r2SCAN+rVV10 run on orthorhombic Ba5Ga4Se10 (Fmm2, orthorhombic) finished: volumetric mass density = 5.42 g/cc, energy above the lowest-energy combination of other phases = 2 meV per atom, cohesive energy = 4.28 eV/atom